DFT results

At the ωB97X-D3(BJ) level, gaseous Ru(CO)4(NH3)⁺ (doublet, cation of: amminetetracarbonylruthenium) shows a largest C–Ru–N bond angle of 169 °.
According to ωB97X-D3(BJ), gaseous Ru(CO)3(NMe3)⁻ (doublet, anion of: tricarbonyl(trimethylamine)ruthenium) has a largest C–Ru–N bond angle of 148 °.